Fe₂SbO₆ in P4₂/mnm; r2SCAN+U; volume 10.8 Å³/atom
KNa₅Bi₂ in I4₁/amd; r2SCAN+rVV10; energy of formation -0.51 eV/atom
SrCaAsCl in R3̄m; HSE; theoretical band gap 1.84 eV
Ni₂PtO₆ in P3̄1m; r2SCAN+rVV10; net moment 0.00 μB/atom
Co₂TeSe in P4mm; r2SCAN+rVV10; density 6.71 g/cm³; energy above competing phases 126 meV/atom; cohesive energy 3.89 eV/atom; states at Fermi level 0.69 per eV per atom
Li₅PrO₄ in I4̄; HSE (remark: 4f levels left out); theoretical band gap 4.06 eV
ScNi₂H₆ in P6₃/mcm, no spin; r²SCAN; energy of formation -0.30 eV/atom
BaSn₃S₄ in Pm; HSE; theoretical least direct gap 1.65 eV
hexagonal FeInO₃ in P6₃/mmc; r2SCAN+U; largest atomic moment 3.84 μB; magnetisation 0.00 T; lead of parallel spins over the best other order -188.8 meV per magnetic atom
WIrPt in Pnma; r²SCAN; volume 14.9 Å³/atom
RbAg2VS4 in Ama2, gap: HSE06, wavelength: 589, thickness: 500; r2SCAN+rVV10; theoretical Kane energy of the transition across the least direct gap 0.01 eV
Bi₂PtO₄ in C2/c; r2SCAN+rVV10; net moment 0.00 μB/atom
NaLiV2O6 in C2/c; r2SCAN+U; density 3.02 g/cm³; energy above competing phases 6 meV/atom
EuBO3 in P212121; r²SCAN; net moment 1.20 μB/atom
MnTaO₃F₃ in R3; r2SCAN+U; shear modulus 63 GPa; Young's modulus 128 GPa
Co2Mn2O5(OH)3 in Pm; r²SCAN; largest atomic moment 3.19 μB; magnetisation 0.00 T; lead of parallel spins over the best other order -41 meV per magnetic atom
TiCl2F2 in C2/m; r2SCAN+rVV10; net moment 0.00 μB/atom
Eu₅Nb₄TcO₂₀ in C2/c; r²SCAN (remark: the magnetic order is undecided); largest atomic moment 6.14 μB; magnetisation 0.95 T; size of the spin polarisation at Fermi level 100 %
MnFeGaSe4 in I-4; r²SCAN; volume 24.7 Å³/atom
K2LiAlF6 in P-3m1; r²SCAN; energy of formation -3.49 eV/atom
Ni₂PtH₅ in I4̄m2; r²SCAN; density 9.88 g/cm³; cohesive energy 3.19 eV/atom; states at Fermi level 0.191 per eV per atom
Li5Yb2SnBi2 in I4mm; r2SCAN+rVV10; largest atomic moment 0.24 μB; magnetisation 0.01 T; size of the spin polarisation at Fermi level 45 %; lead of parallel spins over the best other order -6.8 meV per magnetic atom
ThHfN₃ in Pbam; r²SCAN; density 10.51 g/cm³; energy above competing phases 89 meV/atom; cohesive energy 7.01 eV/atom
Ba₂TeF₂ in I4/mmm; r2SCAN+rVV10; density 5.54 g/cm³; energy above competing phases -20 meV/atom; cohesive energy 5.14 eV/atom
CsRb₃Cl₄ in P4/mmm; r2SCAN+rVV10; net moment 0.00 μB/atom
Gd₂RhAl₃ in P6₃/mmc; GGA-PBE (remark: metallic, and in good metals electrons carry most of the heat); Debye mean of the sound speeds 3.14 km/s; highest sound speed in any direction 5.11 km/s; lowest sound speed in any direction 2.68 km/s; acoustic impedance of a polycrystal 34.1 MRayl; least lattice thermal conductivity at 300 K by Cahill's model 0.74 W/(m K)
Cs₂NaTaTe₄ in C2; r2SCAN+rVV10; density 4.67 g/cm³; energy above competing phases 37 meV/atom; cohesive energy 3.53 eV/atom
HgIn₂SeS₃ in R3̄m; r2SCAN+rVV10; net moment 0.00 μB/atom
MnNiRhSn in F4̄3m; GGA-PBE; density 9.36 g/cm³; energy above competing phases 74 meV/atom; cohesive energy 4.62 eV/atom; states at Fermi level 0.78 per eV per atom
Ge₂AsTe₂ in R3̄m; r2SCAN+rVV10; energy of formation -0.02 eV/atom
LiPO₃ (lithium metaphosphate) in C222₁; r2SCAN0; net moment 0.00 μB/atom
NaLaTe₄ in P4/nbm; r²SCAN; density 5.60 g/cm³; cohesive energy 3.46 eV/atom